(La, Al) co-substituted perovskite SrTiO3 (1 La on Sr sites and 1 Al on Ti sites per 4 formula units), energetically most favorable arrangement found, (001) epilayer at +2% biaxial strain, P1 space group, pseudocubic frame with a ≤ b; PBEsol on r2SCAN+rVV10 geometries (remark: not checked against measurements; for one orientation of the dopants); mean Born effective charge of O along a -2.89 e; mean Born effective charge of O along b -2.89 e; mean Born effective charge of O along c -2.98 e
protonolysis reaction GeCl4(g) + N2H4(g) → GeCl3NHNH2(g) + HCl(g); r2SCAN-D4//ωB97X-D3(BJ) (remark: the same calculation in ωB97M-V missed its lab check on activation energies); activation enthalpy at 298 K (from separated reactants, singlet path) 33.7 kJ/mol
single Rh adatom on bare bixbyite In2O3(111), surface reaction allowed; GGA-PBEsol (remark: the same calculation in r2SCAN+rVV10 missed its lab check; it reacts with the surface, and a lower structure may well be missing); binding energy against the free atom (positive if bound) 3.75 eV
CH3C(CH)NH2/Rh(111); rev-vdW-DF2 (remark: this method missed its lab check); formation energy (against CH4(g), NH3(g) and H2(g)) 1.63 eV
monoclinic Hf0.5Zr0.5O2 (P21/c) with 6.25% of its metal sites occupied by Si and 3.12% of its O sites empty, the vacancies being uncompensated, no applied stress, one SQS realization with cell contents Hf15Zr15Si2O62; r2SCAN+rVV10; mean Bader charge of Si 2.20 e; mean Bader charge of Hf 2.71 e; mean Bader charge of Zr 2.64 e; mean Bader charge of O -1.37 e
α-cristobalite SiO2(101) surface with 4.9 single silanols/nm², etch step (*O)3Si(CF3) + H2O(g) → (*O)2Si(CF3)(OH) + *OH (H2O breaking the Si-O back bond), periodic slab with a lateral area of 1.63 nm²; r2SCAN+rVV10; calculated gap of the thin slab with its surface states (before the step) 6.75 eV; calculated gap of the thin slab with its surface states (at the transition state) 6.27 eV; calculated gap of the thin slab with its surface states (with the products adsorbed) 6.51 eV
freestanding ZnO thin film with (0001) orientation and 2 cation layers derived from the wurtzite structure (P63mc), 2×2 supercell, 2 OH⁻ adsorbed on the positive surface and as many H⁺ on the negative surface per 36 Å² cell; r2SCAN+rVV10 (remark: not checked against measurements; rough, as the bare film leaves this phase); energy change from the bare film (per pair of charges put on the faces, taking up H2O, negative if favorable) -0.854 eV
gas-phase EI fragmentation BiI3 + e⁻ → [BiI2]⁺ + I + 2e⁻; r2SCAN-D4//ωB97X-D3(BJ) (remark: not checked against measurements); thermochemical threshold energy at 0 K 9.62 eV
monoclinic HfO2 [P21/c], P on Hf's site, net spin 0 μB at charge +1 and 1 μB at charge 0, in a metastable form at charge 0; HISS (remark: one charge is never the lowest (negative U); this method missed its lab check); transition level above valence band (+1/0) 5.88 eV; transition level below conduction band (+1/0) 0.69 eV
first intermediate in the aqueous oxidation of the Ge-H bond of GeF3-H by H2O2, 3 further explicit waters, etchant at 1 mol/L, multistep oxidation; at this point: adduct; B3LYP-D4/C-PCM; Ge-H distance (bond to the leaving group) 1.524 Å
B2 LaMg [Pm-3m], r2SCAN structure; r2SCAN with spin–orbit coupling + Boltzmann transport with a constant mean free path (remark: the same calculation in r2SCAN missed its lab check); ordinary weak-field Hall coefficient at 295 K (negative if electron-like) -1.18 ×10⁻¹⁰ m³/C
wurtzite Al0.75Sc0.25N with Mg on 6.25% of the cation sites and compensating vacancies on 2.08% of the N sites, stress-free, one quasi-random Al33Sc12Mg3N47 cell, uniform polarization reversal through the layered hexagonal structure; r2SCAN+rVV10; spontaneous polarization (half the charge switched along c) 107.7 μC/cm²; mean travel of the anions relative to the cations 1.034 Å; effective charge of an anion over its travel -3.03 e
polar Pca2₁ ZrO2 with cation-site fractions of 3.12% Ga and 3.12% Nb, no applied stress, one SQS realization with cell contents Zr30GaNbO64; GGA-PBEsol; mean static permittivity (at fixed strain) 27.3; static permittivity along the long axis a (at fixed strain) 22.9; static permittivity along b (at fixed strain) 29.9; static permittivity along the polar axis c (at fixed strain) 29.0
pristine Mo(110) slab, band of the rock of CH3 bonded to C (mixed with the twist of CH2 bonded to C and S; the higher in wavenumber of 2 such; one mode per cell) at the reacting site after the step EtSH → SEt* + H* (EtSH dissociates at a bond to H), lateral cell size 1.1 nm²; r2SCAN+rVV10 (remark: the product may have lower forms); share of the named motion in the band 32 %
SiHCl3* → SiHCl2* + Cl* on the Sc/Si-terminated ScSi(010) surface (lattice constants c < a < b); rev-vdW-DF2 (remark: this method missed its lab check; it probably has a faster way to split; an earlier saddle may be higher; a reactant or product has no intact minimum); energy of the transition state relative to the gas-phase reactant -3.12 eV
SiCl4/O-terminated TiN(111), O filling the next N layer, one in three O bearing H, 1.08 intact molecules per nm²; r2SCAN+rVV10 (remark: an idealized termination); shortest nonbonded distance from adsorbate Cl to surface H 2.72 Å; largest change in Si-Cl bond length on adsorption 0.002 Å
O at an interstitial site in amorphous In-Ga-Zn oxide (In:Ga:Zn = 1:4:1 at. ratio), at a site where it rests at charge 0 as a peroxide ion, with O bonded to Ga at 2.06 Å, In at 2.26 Å, Zn at 2.29 Å, and O bonded to Ga at 1.97 Å, In at 2.17 Å; DD-PBE0 (remark: a learned potential made the glass; not checked against measurements, and a related check on crystals missed; a single hole may be bound too weakly; one site in one model); transition level below conduction band (0/-1) 0.91 eV; transition level below conduction band (-1/-2) 2.36 eV; transition level above valence band (0/-1) 3.44 eV; transition level above valence band (-1/-2) 1.98 eV
the gas-phase reaction Rh(MeCp)(CO)2 → Rh(CO)2 + MeCp; PBE0-D3(BJ); shortest Rh-C distance to the leaving ligand in the reactant 2.242 Å; longest Rh-C distance to the leaving ligand in the reactant 2.286 Å; total Wiberg-Mayer bond order to the leaving ligand 0.95; Bader charge on the leaving ligand in the reactant -0.17 e; electronic dissociation energy to unrelaxed fragments 407 kJ/mol
clean (111) surface of copper, reaction Ru(EtCp)2 → C14H17Ru* + H* (by C-H scission; Ru(EtCp)2 = bis(ethylcyclopentadienyl)ruthenium) at a full inhibitor layer of HCOOH (bound by HCOOH → CHO2* + ½ H2; 6.7 per nm²), less one molecule per cell,, lateral cell area: 1.48 nm²; r2SCAN+rVV10 (remark: an unconfirmed saddle); Bader charge of the reacting Cu atom at the transition state 0.17 e; Bader charge of the reacting C atom at the transition state -0.17 e; Bader charge of the reacting H atom at the transition state -0.11 e
amorphous indium-zinc oxide (2:1 In:Zn), O atom (neighbours In at 2.07 Å (which has 5 O), In at 2.12 Å (6 O), In at 2.14 Å (5 O), In at 2.45 Å (5 O); 2.38 Å from the defect) at an O vacancy holding one H (charge +1; as H on metal; the missing O was bonded to 3 In and 1 Zn; nearest metals Zn at 1.8 Å, In at 2.1 Å, In at 2.3 Å, In at 2.6 Å and In at 3.4 Å); r²SCAN (remark: not checked against measurements; a learned potential made the glass; without the cell's charged background, about 0.2 eV higher per unit of positive charge; with the core hole its sign may differ); initial-state O 1s binding-energy shift (relative to its element's mean in the defect-free film) 0.00 eV; initial-state O 1s binding-energy shift (relative to the same atom without the defect) 0.47 eV
h-BN on monolayer MoS2, mean line of the regular N atoms inside the h-BN in a stack; PBEsol ΔSCF on HSE06+D3(BJ) geometries (remark: one small model of the interface); core-level N 1s binding energy (from the valence band maximum of monolayer MoS2, calibrated to one measured line) 396.85 eV
gaseous AlCl(OtBu), name: (tert-butoxo)chloroaluminium; binary-encounter-Bethe (BEB) theory on Hartree-Fock orbitals with an ωB97M-V threshold (remark: not checked against measurements); total electron-impact ionization cross section at 70 eV 17.5 Å²; total electron-impact ionization cross section at 100 eV 17.0 Å²; total electron-impact ionization cross section at 200 eV 13.5 Å²; total electron-impact ionization cross section at 500 eV 7.87 Å²; total electron-impact ionization cross section at 1000 eV 4.76 Å²
amorphous InGaZnO4, O atom (bonded to 2 In and 1 Zn; 2.61 Å from the defect) at an O vacancy holding one H (charge -1; as H on metal; the missing O was bonded to 1 In, 1 Ga and 2 Zn; nearest metals Ga at 2.0 Å, In at 2.1 Å, Zn at 2.3 Å, Zn at 2.4 Å and In at 3.6 Å); r²SCAN (remark: not checked against measurements; a learned potential made the glass; it may ionize in a larger cell; metals trap two of the electrons, and in HSE06 such forms are almost never as stable as charge +1; without the cell's charged background, about 0.2 eV higher per unit of positive charge; with the core hole its sign may differ); initial-state O 1s binding-energy shift (relative to its element's mean in the defect-free film) -0.36 eV; initial-state O 1s binding-energy shift (relative to the same atom without the defect) 0.05 eV
hawleyite (cadmium sulphide), Cd-site Cr, optimal growth conditions for doping, Cr at -0.35 eV and Cd at 0 eV on a chemical-potential scale where the pure elements are 0; r2SCAN with HSE06 band edges (remark: not checked against measurements); formation energy with Fermi level at valence band top (charge +2) -0.62 eV; formation energy with Fermi level at valence band top (charge +1) -0.21 eV; formation energy with Fermi level at valence band top (charge 0) 1.00 eV; formation energy with Fermi level at valence band top (charge -1) 3.46 eV; formation energy with Fermi level in mid gap 0.84 eV